Simulation summary

Within HSE06, C on As's site in CuGa3As2Te2 (P-4m2) is found to have a transition level ε(-/0) measured from the VBM of 0.04 eV and a transition level ε(-/0) measured down from the CBM of 0.90 eV.
A copper antisite on the silicon site in Tb<sub>3</sub>CuSiSe<sub>7</sub> (P6<sub>3</sub>) was studied in HSE06 (remark: 4f levels left out), where its transition level ε(2-/-) measured from the VBM equals 0.75 eV, its transition level ε(2-/-) measured down from the CBM equals 1.60 eV, its transition level ε(3-/2-) measured from the VBM equals 1.20 eV and its transition level ε(3-/2-) measured down from the CBM equals 1.15 eV.
Within r2SCAN+rVV10 with HSE06 band edges, a vacancy on the cadmium sublattice in ordered CdGeAs<sub>1.5</sub>P<sub>0.5</sub> (C2) (remark: further charges may be stable) is found to have a transition level ε(2-/0) measured from the VBM of 0.08 eV and a transition level ε(2-/0) measured down from the CBM of 0.74 eV.
Titanium substituting for aluminum in α-strontium aluminate (site 2a at 0.27 0.65 0.2) was studied in r2SCAN with HSE06 band edges, where its transition level ε(0/+) measured from the VBM equals 4.97 eV and its transition level ε(0/+) measured down from the CBM equals 0.98 eV.
Within HSE06, interstitial O in T-YTaO4 (I41/a) is found to have a transition level ε(0/2+) measured from the VBM of 0.93 eV, a transition level ε(0/2+) measured down from the CBM of 5.12 eV, a transition level ε(2-/0) measured from the VBM of 2.49 eV and a transition level ε(2-/0) measured down from the CBM of 3.56 eV.
Within HSE06, Si on Al's site in HoAl3(BO3)4 (R32) (remark: 4f levels left out) is found to have a transition level ε(0/+) measured from the VBM of 6.35 eV, a transition level ε(0/+) measured down from the CBM of 1.17 eV, a transition level ε(-/0) measured from the VBM of 6.49 eV and a transition level ε(-/0) measured down from the CBM of 1.04 eV.
A pair made of tungsten substituting for hafnium and strontium substituting for hafnium in ordered Hf<sub>0.5</sub>Zr<sub>0.5</sub>O<sub>2</sub> (Pc) (an ordered alloy) was studied in r²SCAN, where its transition level ε(-/0) measured from the VBM equals 2.81 eV, its transition level ε(2-/-) measured from the VBM equals 3.22 eV and its transition level ε(3-/2-) measured from the VBM equals 4.19 eV.
A selenium antisite on the mercury site in MgHg<sub>2</sub>Se<sub>3</sub> (Imm2) was studied in r2SCAN+rVV10 with HSE06 band edges (remark: further charges may be stable), where its transition level ε(+/2+) measured from the VBM equals 0.22 eV, its transition level ε(+/2+) measured down from the CBM equals 0.75 eV, its transition level ε(0/+) measured from the VBM equals 0.35 eV and its transition level ε(0/+) measured down from the CBM equals 0.61 eV.
A pair made of titanium substituting for aluminum and hafnium substituting for aluminum in 2H-aluminum nitride was studied in HSE06 (remark: at or just beyond a band edge in HSE06), where its transition level ε(2-/-) measured from the VBM equals 5.68 eV and its transition level ε(2-/-) measured down from the CBM equals -0.08 eV.
Antimony substituting for germanium in Na<sub>8</sub>GeAs<sub>4</sub> (Fd-3m) was studied in DD-RSH-CAM (remark: further charges may be stable), where its transition level ε(0/+) measured from the VBM equals 1.02 eV and its transition level ε(0/+) measured down from the CBM equals 0.02 eV.
A nitrogen interstitial in SrSi<sub>7</sub>N<sub>10</sub> (Pc) was studied in HSE06, where its transition level ε(+/2+) measured from the VBM equals 1.06 eV, its transition level ε(+/2+) measured down from the CBM equals 4.26 eV, its transition level ε(0/+) measured from the VBM equals 1.65 eV, its transition level ε(0/+) measured down from the CBM equals 3.67 eV, its transition level ε(-/0) measured from the VBM equals 2.79 eV and its transition level ε(-/0) measured down from the CBM equals 2.53 eV.
A pair made of a hydrogen interstitial defect and antimony substituting for germanium in rutile germania (P4<sub>2</sub>/mnm) was studied in PBE0 (remark: at or just beyond a band edge in HSE06), where its transition level ε(0/2+) measured from the VBM equals 4.14 eV and its transition level ε(0/2+) measured down from the CBM equals 0.32 eV.
A hydrogen interstitial defect in Cu<sub>2</sub>CdGeTeS<sub>3</sub> (Cm) was studied in HSE06 (remark: further charges may be stable), where its transition level ε(-/+) measured from the VBM equals 1.10 eV and its transition level ε(-/+) measured down from the CBM equals 0.10 eV.
Within r²SCAN, Al on Sc's site next to Mg on Sc's site in cubic Sc2O3 (Ia-3) (remark: the host may rearrange around Al_Sc–Mg_Sc(+1)) is found to have a transition level ε(0/+) measured from the VBM of -0.03 eV.
Within HSE06, a vacancy on the zinc sublattice in ordered Cd<sub>0.5</sub>Zn<sub>0.5</sub>Te (P-4m2) is found to have a transition level ε(0/2+) measured from the VBM of 0.10 eV, a transition level ε(0/2+) measured down from the CBM of 1.72 eV, a transition level ε(-/0) measured from the VBM of 0.46 eV, a transition level ε(-/0) measured down from the CBM of 1.35 eV, a transition level ε(2-/-) measured from the VBM of 0.47 eV and a transition level ε(2-/-) measured down from the CBM of 1.35 eV.
Within HSE06, lithium substituting for mercury in Ag<sub>2</sub>HgGeS<sub>4</sub> (I-42m) is found to have a transition level ε(-/0) measured from the VBM of 0.05 eV and a transition level ε(-/0) measured down from the CBM of 1.18 eV.